Computed values

## interstitial Li in amorphous LaAlO3, charge +1, mean over cells
r2SCAN meta-GGA results
remark: a learned potential made the glass
Bader charge of Li at the start of migration: 0.89 e
M_tot (initial state of migration): 0 μB
shortest interatomic distance to Li in the initial state of migration: 1.84 angstrom
initial-state strain energy of the glass matrix for migration: 1.14 eV

## Cu [Fm-3m], Li substituting for Cu at the unstable stacking fault for 1/2[1-10] slip on (110)
r2SCAN meta-GGA results
lithium Bader net charge at the nearest site to the fault plane: 0.84 e
d_min(Li–X) at the site nearest the fault plane, X = any neighboring atom: 2.3 angstrom
Bader charge on Li in the bulk-like region far from the fault: 0.84 e
shortest bond length of Li in the bulk-like region away from the fault: 2.538 angstrom
V_rel (far from the fault): 0.4 Å³